DFT results

Within r2SCAN+U, Tc$_{2}$CrNaO$_{6}$ (R3) is found to have a site magnetic moment (max.) of 2.41 Bohr magnetons, a magnetic polarization J of 0.32 T and an energy change from FM to the most stable non-FM ordering of -138.8 meV per magnetic atom.
NiLaCaO$_{4}$ (I4mm) was studied in r2SCAN+U (remark: the magnetic order is undecided), where its site magnetic moment (max.) equals 1.15 Bohr magnetons, its magnetic polarization J equals 0.13 T, its Fermi-level spin polarization magnitude equals 100 % and its energy change from FM to the most stable non-FM ordering equals 1 meV per magnetic atom.
NbNi$_{2}$LiO$_{6}$ (R3) was studied in r2SCAN, where its site magnetic moment (max.) equals 1.46 Bohr magnetons, its magnetic polarization J equals 0.24 T and its energy change from FM to the most stable non-FM ordering equals 6 meV per magnetic atom.
WTaHfNaO$_{8}$ (I$\bar{4}$) was studied in HSE06, where its calculated energy gap equals 4.92 eV.
Within HSE06, Sn$_{2}$InK (I$\bar{4}$2d) is found to have a calculated smallest direct gap of 0.80 eV.
Within HSE06, Cs2Ag2BeP2 (C2/m) is found to have a formation energy per atom of -0.34 eV/atom.
Within r2SCAN, CoZnAl (Fdd2) is found to have a formation energy per atom of -0.18 eV/atom.
CsInBr3 (P21/c) was studied in r2SCAN+rVV10, where its formation energy per atom equals -1.39 eV/atom.
Within r2SCAN, TiTa4N5 (R-3m) (remark: the magnetic order is undecided) is found to have a site magnetic moment (max.) of 0.50 Bohr magnetons, a magnetic polarization J of 0.09 T, a Fermi-level spin polarization magnitude of 66 % and an energy change from FM to the most stable non-FM ordering of 0.0 meV per magnetic atom.
Within PBE, GeIrS (P2$_{1}$/c) is found to have a formation energy per atom of -0.46 eV/atom.
Al$_{5}$Ni$_{2}$Sc (I4/mmm) was studied in r2SCAN, where its formation energy per atom equals -0.57 eV/atom.
Within r2SCAN, NaTl2InF6 (Fm-3m) is found to have a formation energy per atom of -2.55 eV/atom.